First-principles data

| crystal | space group | system | method | remark | result | observed |
|---|---|---|---|---|---|---|
| NpSn3 | Pm-3m, No. 221 | +3% biaxial strain in the (001) plane | DFT (r2SCAN) | - | density of states within about 0.4 eV of the Fermi level 0.786 states/eV per atom; largest spin moment on one atom 3.975 μB; energy relative to the unstrained cell 10.50 meV/atom; mean in-plane stress, positive in tension 1.973 GPa | unstrained NpSn3 (AuCu3 type, Pm-3m): ordered moment = 0.3 μB (for Np, Mössbauer resonance) |
| CoNiSe8V4 | P-1, No. 2 | - | optB88-vdW | - | density of states within about 0.4 eV of the Fermi level 0.801 states/eV per atom | - |
| Co9CuTiW | R3m, No. 160 | - | DFT (r2SCAN) | doubtful | density of states within about 0.4 eV of the Fermi level 0.802 states/eV per atom; spin polarisation near the Fermi level -64.11 %; shear modulus (Hill average) 80.49 GPa; Young's modulus (Hill average) 215.2 GPa; elastic constant C11 347.0 GPa; elastic constant C12 205.2 GPa | - |
| IrLa2O5 | I4/m, No. 87 | - | DFT-PBEsol | - | density of states within about 0.4 eV of the Fermi level 0.576 states/eV per atom | - |
| AgAuIn4 | P-6m2 | - | HISS | doubtful | density of states within about 0.4 eV of the Fermi level 0.265 states/eV per atom | - |
| SbTi2 | Pnma, No. 62 | - | DFT-PBEsol | - | density of states within about 0.4 eV of the Fermi level 0.937 states/eV per atom | - |
| Ba3Bi2N7 | I4/mmm, No. 139 | - | DFT-PBEsol | - | density of states within about 0.4 eV of the Fermi level 1.062 states/eV per atom | - |
| NiPt2 | Immm, No. 71 | spins alternating (001) planes | DFT-PBEsol | - | density of states within about 0.4 eV of the Fermi level 1.701 states/eV per atom; largest spin moment on one atom 0.388 μB; energy relative to the ferromagnetic start 16.73 meV per Ni atom | - |
| Ge4Ir5RuTa2 | I4/mmm, No. 139 | - | hybrid DFT (HSE06) | - | density of states within about 0.4 eV of the Fermi level 0.282 states/eV per atom | - |
| PdPt3Se8 | R-3m, No. 166 | +5.4% shear strain between [11-20] and [0001] | HSE06+D3(BJ) | - | density of states within about 0.4 eV of the Fermi level 0.067 states/eV per atom | - |
| Fe2Ir7Ni2Os | Cmm2, No. 35 | - | hybrid DFT (HSE06) | - | density of states within about 0.4 eV of the Fermi level 0.552 states/eV per atom; spin polarisation near the Fermi level -2.04 %; largest spin moment on one atom 3.599 μB | - |
| Ag2HgSe2SiTe2 | Fmm2, No. 42 | - | DFT-PBEsol | - | density of states within about 0.4 eV of the Fermi level 0.139 states/eV per atom | - |
| Bi2SbS4 | Imma | +2% uniaxial strain along [100], other dimensions held | DFT (r2SCAN) | - | density of states within about 0.4 eV of the Fermi level 0.331 states/eV per atom | - |
| CoO6PdSr | P-31m, No. 162 | +2% uniaxial strain along [0001], other dimensions held | optPBE-vdW | doubtful: a missing or small moment may come from starting with too little spin, or none | density of states within about 0.4 eV of the Fermi level 0.699 states/eV per atom; spin polarisation near the Fermi level -21.36 % | - |
| triclinic CuO4W | P-1, No. 2 | +2.4% biaxial strain in the (001) plane, other dimensions held | DFT-PBEsol | - | density of states within about 0.4 eV of the Fermi level 0.414 states/eV per atom; energy relative to the unstrained cell 11.83 meV/atom; mean in-plane stress, positive in tension 7.225 GPa | - |
| C3Ti3V | Cmcm, No. 63 | - | DFT (r2SCAN) | - | density of states within about 0.4 eV of the Fermi level 0.426 states/eV per atom; shear modulus (Hill average) 135.0 GPa; Young's modulus (Hill average) 335.2 GPa; Poisson's ratio (Hill average) 0.241; longitudinal speed of sound in a polycrystal 8.980 km/s; transverse speed of sound in a polycrystal 5.243 km/s | - |
| B2Mn5 | C2/c, No. 15 | - | DFT (r2SCAN) | doubtful | density of states within about 0.4 eV of the Fermi level 0.587 states/eV per atom; spin polarisation near the Fermi level -1.25 %; largest spin moment on one atom 3.147 μB | - |
| CrPd9Sc2 | P4/mmm, No. 123 | - | DFT (r2SCAN) | - | density of states within about 0.4 eV of the Fermi level 0.801 states/eV per atom; spin polarisation near the Fermi level 23.72 %; largest spin moment on one atom 3.466 μB | - |
| T′-type La3Ni2O6 | - | +2.4% biaxial strain in the (001) plane, other dimensions held | DFT-PBEsol | - | density of states within about 0.4 eV of the Fermi level 0.667 states/eV per atom; energy relative to the unstrained cell 17.90 meV/atom; mean in-plane stress, positive in tension 8.580 GPa | - |
| B8MnV5 | C2, No. 5 | -1% biaxial strain in the (100) plane | TASK | - | density of states within about 0.4 eV of the Fermi level 0.317 states/eV per atom; spin polarisation near the Fermi level 2.79 % | - |
| NbSTe | F-43m, No. 216 | on the lattice of PtSTe | DFT (r2SCAN) | - | density of states within about 0.4 eV of the Fermi level 0.691 states/eV per atom; elastic constant C11 16.06 GPa; elastic constant C12 58.01 GPa; elastic constant C44 -21.39 GPa | - |
| Co4Ge4Ta3 | Immm, No. 71 | - | DFT-PBEsol | - | density of states within about 0.4 eV of the Fermi level 0.589 states/eV per atom; shear modulus (Hill average) 101.8 GPa; Young's modulus (Hill average) 264.8 GPa; Poisson's ratio (Hill average) 0.301; longitudinal speed of sound in a polycrystal 5.472 km/s; transverse speed of sound in a polycrystal 2.919 km/s | - |
| CaIrS6Sr2 | P2_1/c, No. 14 | - | SCAN+rVV10 | - | density of states within about 0.4 eV of the Fermi level 0.620 states/eV per atom | - |
| Nb3Pd4Si4 | Immm, No. 71 | - | hybrid DFT (HSE06) | - | density of states within about 0.4 eV of the Fermi level 0.393 states/eV per atom | - |
| ScGeTe4 | Cmc21 | at 1.5 GPa | r2SCAN+rVV10 | - | density of states within about 0.4 eV of the Fermi level 0.380 states/eV per atom | - |
| FeLuSi | Pnma, No. 62 | - | DFT (r2SCAN) | - | density of states within about 0.4 eV of the Fermi level 0.960 states/eV per atom; shear modulus (Hill average) 65.04 GPa; Young's modulus (Hill average) 168.2 GPa; Poisson's ratio (Hill average) 0.293; longitudinal speed of sound in a polycrystal 4.906 km/s; transverse speed of sound in a polycrystal 2.656 km/s | - |
| HfTi3Se8 | C2/m | at 1.5 GPa | vdW-DF2 | - | density of states within about 0.4 eV of the Fermi level 0.292 states/eV per atom | - |
| VS | P63mc | spins parallel | SOGGA | - | density of states within about 0.4 eV of the Fermi level 0.977 states/eV per atom; spin polarisation near the Fermi level 6.55 %; largest spin moment on one atom 1.960 μB | - |
| Al3IrMo12 | Fm-3, No. 202 | on the lattice of Mo12Co3Ir | DFT (r2SCAN) | - | density of states within about 0.4 eV of the Fermi level 0.657 states/eV per atom | - |
| MoNb2Se8W | Pmm2, No. 25 | - | rev-vdW-DF2 | - | density of states within about 0.4 eV of the Fermi level 0.433 states/eV per atom | - |
| Pt4V | C2/m, No. 12 | on the lattice of VAu4 | DFT (r2SCAN) | - | density of states within about 0.4 eV of the Fermi level 1.258 states/eV per atom | - |
| CrIr9V2 | P4/mmm, No. 123 | - | DFT (LDA) | - | density of states within about 0.4 eV of the Fermi level 0.774 states/eV per atom; spin polarisation near the Fermi level 20.91 %; largest spin moment on one atom 1.309 μB | - |